DFT results

monoclinic Al3N2P in Cm, no. 8, P_Al^{0} (site 5 of 6), 36 atoms per supercell, pure elements as reference by hybrid DFT (HSE06) (remark: doubtful: it includes the strain energy of another functional's geometry) → E_form 4.11 eV
FrTl2In in P21/m, neutral Tl vacancy (site 2 of 2), 32-atom cell, from the pure elements by hybrid DFT (HSE06) (remark: doubtful: it includes the strain energy of another functional's geometry) → E_form 0.20 eV
In3Ga2Al2P7 in R3m, neutral Ga vacancy (site 1 of 2), 42-atom cell, from the pure elements by MACE-MPA-0 (machine-learned potential) → E_form 2.71 eV
SrRhIrGe2 in I-4m2, neutral Ge-on-Rh antisite, 25-atom cell, from the pure elements by hybrid DFT (HSE06) (remark: doubtful: it includes the strain energy of another functional's geometry) → E_form 3.26 eV
tetragonal PtAlO4 in I41md, no. 109, Pt_Al^{0}, 24 atoms per supercell, pure elements as reference by DFT (r2SCAN) (remark: doubtful) → E_form 6.32 eV
orthorhombic CuIrGeS4 in Imma, no. 74, V_Cu^{0}, 28 atoms per supercell, pure elements as reference by DFT (PBEsol) → E_form 1.10 eV
Pb4S3Te in Cm, neutral S vacancy (4-fold site), 32-atom cell, from the pure elements by BEEF-vdW (remark: doubtful: it includes the strain energy of another functional's geometry) → E_form 2.08 eV
monoclinic La5Pd5Zn2 in C2/m, no. 12, Pd_Zn^{0}, 36 atoms per supercell, pure elements as reference by hybrid DFT (HSE06) (remark: doubtful: it includes the strain energy of another functional's geometry) → E_form -0.85 eV
rhombohedral KNaHg2Br6 in R-3, no. 148, V_Hg^{0}, 40 atoms per supercell, pure elements as reference by hybrid DFT (HSE06) (remark: doubtful: it includes the strain energy of another functional's geometry) → E_form 3.72 eV
tetragonal Zr2CoNi3Si4 in P-4m2, no. 115, V_Ni^{0} (4-fold site), 40 atoms per supercell, pure elements as reference by DFT (r2SCAN) (remark: doubtful) → E_form 2.15 eV
monoclinic GaAl2As3 in Pm, no. 6, Al_As^{0} (site 6 of 6), 24 atoms per supercell, pure elements as reference by PET-OMat-S (machine-learned potential) → E_form 3.03 eV
rhombohedral TlGaF6 in R-3, no. 148, V_F^{0}, 32 atoms per supercell, pure elements as reference by hybrid DFT (HSE06) (remark: doubtful: it includes the strain energy of another functional's geometry) → E_form 3.33 eV